Ra2BiFeS5 in Pnma, no. 62 | r2SCAN+rVV10 | density 5.79 g/cm³ | energy above competing phases -26 meV/atom | cohesive energy 4.31 eV/atom
ScAlCO in R-3m, no. 166 | r2SCAN+rVV10 | density 3.59 g/cm³ | energy above competing phases 15 meV/atom | cohesive energy 6.58 eV/atom
LuZnGe2 in P4/mmm | r2SCAN | density 8.81 g/cm³ | energy above competing phases 141 meV/atom | cohesive energy 3.75 eV/atom | states at Fermi level 0.35 per eV per atom
CoSn in P6/mmm | PBEsol | density 9.00 g/cm³ | energy above competing phases -41 meV/atom | states at Fermi level 0.49 per eV per atom
CePd7Au4 in P-1, no. 2 | r2SCAN | density 13.90 g/cm³ | energy above competing phases 15 meV/atom | cohesive energy 4.23 eV/atom | states at Fermi level 0.41 per eV per atom
SbS2 in C2/m, no. 12 | r2SCAN+D4 | density 4.26 g/cm³ | energy above competing phases 9 meV/atom
ScSbS3 in Pnma | r2SCAN+rVV10 | density 3.80 g/cm³ | energy above competing phases 1 meV/atom | cohesive energy 4.51 eV/atom
Ba24MnSi7O40 in I-4m2 | r2SCAN0 | density 5.84 g/cm³ | energy above competing phases 7 meV/atom
Pd4Au in Immm, no. 71 | r2SCAN | density 13.37 g/cm³ | energy above competing phases 13 meV/atom | cohesive energy 4.00 eV/atom | states at Fermi level 1.26 per eV per atom
Ca2Co3O8 in C2/m, no. 12 | r2SCAN | density 4.45 g/cm³ | energy above competing phases -7 meV/atom | cohesive energy 5.01 eV/atom
Pd5Zn2As in Pbam, no. 55 | r2SCAN | density 10.47 g/cm³ | energy above competing phases 0 meV/atom | cohesive energy 3.77 eV/atom | states at Fermi level 0.34 per eV per atom
indium tantalate in C2/m, no. 12 | r2SCAN | density 6.99 g/cm³ | energy above competing phases 56 meV/atom | cohesive energy 6.17 eV/atom
SrRuGe in P4/nmm | r2SCAN | density 6.24 g/cm³ | energy above competing phases -9 meV/atom | cohesive energy 4.52 eV/atom | states at Fermi level 0.23 per eV per atom
Hg(C5H3N6)2·2H2O in P21/c | r2SCAN+rVV10 | density 2.46 g/cm³ | energy above competing phases 298 meV/atom | cohesive energy 4.70 eV/atom
LiAgV2O4F4 in P2/c, no. 13 | r2SCAN+rVV10 | density 4.42 g/cm³ | energy above competing phases -32 meV/atom | cohesive energy 5.06 eV/atom
NbMn2 in P63/mmc, no spin | r2SCAN | density 8.69 g/cm³ | cohesive energy 4.14 eV/atom | states at Fermi level 1.525 per eV per atom